Simulation summary

compound  symmetry  functional  result
SrZnAsI  R-3m  r2SCAN+rVV10  principal component of the electric field gradient at the iodine site 7.75 ×10²¹ V/m²; electric field gradient asymmetry η at the iodine nucleus 0.00; modulus of the iodine nuclear quadrupole coupling e²Qq/h 129 MHz; highest nuclear quadrupole resonance frequency of iodine 38.7 MHz
Ba2AuZn  P4/mmm  r2SCAN meta-GGA  principal component of the electric field gradient at the barium site 0.64 ×10²¹ V/m²; electric field gradient asymmetry η at the barium nucleus 0.00; modulus of the barium nuclear quadrupole coupling e²Qq/h 3.64 MHz; highest nuclear quadrupole resonance frequency of barium 1.82 MHz; principal component of the electric field gradient at the zinc site 1.72 ×10²¹ V/m²; electric field gradient asymmetry η at the zinc nucleus 0.00
TiCo6Ga5  Cmmm  r2SCAN meta-GGA  principal component of the electric field gradient at the titanium site -0.36 ×10²¹ V/m²; electric field gradient asymmetry η at the titanium nucleus 0.00; modulus of the titanium nuclear quadrupole coupling e²Qq/h 2.14 MHz; highest nuclear quadrupole resonance frequency of titanium 0.458 MHz
Hf₃GeCN  P-3m1  r2SCAN meta-GGA  principal component of the electric field gradient at the nitrogen site -0.41 ×10²¹ V/m²; electric field gradient asymmetry η at the nitrogen nucleus 0.00; modulus of the nitrogen nuclear quadrupole coupling e²Qq/h 0.203 MHz; highest nuclear quadrupole resonance frequency of nitrogen 0.152 MHz
Rb₅SbS₄Br₂  Amm2  r2SCAN+rVV10  principal component of the electric field gradient at the antimony site 1.72 ×10²¹ V/m²; electric field gradient asymmetry η at the antimony nucleus 0.46; modulus of the antimony nuclear quadrupole coupling e²Qq/h 22.6 MHz; highest nuclear quadrupole resonance frequency of antimony 6.52 MHz; principal component of the electric field gradient at the bromine site -4.60 ×10²¹ V/m²; electric field gradient asymmetry η at the bromine nucleus 0.09
Nb₆Cr₅Mn  Immm  r2SCAN meta-GGA  principal component of the electric field gradient at the manganese site 0.06 ×10²¹ V/m²; electric field gradient asymmetry η at the manganese nucleus 0.85; modulus of the manganese nuclear quadrupole coupling e²Qq/h 0.490 MHz; highest nuclear quadrupole resonance frequency of manganese 0.133 MHz
Ti2TaNb  Cmcm  r2SCAN meta-GGA  principal component of the electric field gradient at the titanium site -2.60 ×10²¹ V/m²; electric field gradient asymmetry η at the titanium nucleus 0.72; modulus of the titanium nuclear quadrupole coupling e²Qq/h 15.5 MHz; highest nuclear quadrupole resonance frequency of titanium 3.14 MHz; principal component of the electric field gradient at the tantalum site 1.55 ×10²¹ V/m²; electric field gradient asymmetry η at the tantalum nucleus 0.23
Sr₂AuAs  Amm2  r2SCAN+rVV10  principal component of the electric field gradient at the arsenic site -10.5 ×10²¹ V/m²; electric field gradient asymmetry η at the arsenic nucleus 0.11; modulus of the arsenic nuclear quadrupole coupling e²Qq/h 78.9 MHz; highest nuclear quadrupole resonance frequency of arsenic 39.5 MHz
CsAgThS₃  Cmcm  r2SCAN+rVV10  principal component of the electric field gradient at the cesium site 5.95 ×10²¹ V/m²; electric field gradient asymmetry η at the cesium nucleus 0.08; modulus of the cesium nuclear quadrupole coupling e²Qq/h 0.494 MHz; highest nuclear quadrupole resonance frequency of cesium 0.106 MHz; principal component of the electric field gradient at the silver site -3.89 ×10²¹ V/m²; electric field gradient asymmetry η at the silver nucleus 0.39
Li₂NiMnTi₂O₈  C2/m  r2SCAN+U  principal component of the electric field gradient at the titanium site 5.20 ×10²¹ V/m²; electric field gradient asymmetry η at the titanium nucleus 0.40; modulus of the titanium nuclear quadrupole coupling e²Qq/h 31.0 MHz; highest nuclear quadrupole resonance frequency of titanium 6.54 MHz
C8H9NO5S  P-1  r2SCAN+rVV10  principal component of the electric field gradient at the nitrogen site -6.95 ×10²¹ V/m²; electric field gradient asymmetry η at the nitrogen nucleus 0.17; modulus of the nitrogen nuclear quadrupole coupling e²Qq/h 3.44 MHz; highest nuclear quadrupole resonance frequency of nitrogen 2.72 MHz; principal component of the electric field gradient at the sulfur site -23.1 ×10²¹ V/m²; electric field gradient asymmetry η at the sulfur nucleus 0.87
CaY₃Zn₂  P4/mmm  r2SCAN meta-GGA  principal component of the electric field gradient at the calcium site -0.92 ×10²¹ V/m²; electric field gradient asymmetry η at the calcium nucleus 0.00; modulus of the calcium nuclear quadrupole coupling e²Qq/h 0.911 MHz; highest nuclear quadrupole resonance frequency of calcium 0.195 MHz; principal component of the electric field gradient at the zinc site 0.01 ×10²¹ V/m²
Ti₆RuAl  C2/m  r2SCAN meta-GGA  principal component of the electric field gradient at the ruthenium site 3.81 ×10²¹ V/m²; electric field gradient asymmetry η at the ruthenium nucleus 0.81; modulus of the ruthenium nuclear quadrupole coupling e²Qq/h 42.3 MHz; highest nuclear quadrupole resonance frequency of ruthenium 11.5 MHz; principal component of the electric field gradient at the aluminum site 0.50 ×10²¹ V/m²; electric field gradient asymmetry η at the aluminum nucleus 0.99
As₂Se₃  R-3m  r2SCAN+rVV10  principal component of the electric field gradient at the arsenic site 0.23 ×10²¹ V/m²; electric field gradient asymmetry η at the arsenic nucleus 0.00; modulus of the arsenic nuclear quadrupole coupling e²Qq/h 1.75 MHz; highest nuclear quadrupole resonance frequency of arsenic 0.876 MHz
Ti₂Ge  Pnma  r2SCAN meta-GGA  principal component of the electric field gradient at the germanium site 6.10 ×10²¹ V/m²; electric field gradient asymmetry η at the germanium nucleus 0.10; modulus of the germanium nuclear quadrupole coupling e²Qq/h 28.9 MHz; highest nuclear quadrupole resonance frequency of germanium 4.82 MHz
La₂CoInSn  P4/mmm  r2SCAN meta-GGA  principal component of the electric field gradient at the tin site -10.2 ×10²¹ V/m²; electric field gradient asymmetry η at the tin nucleus 0.00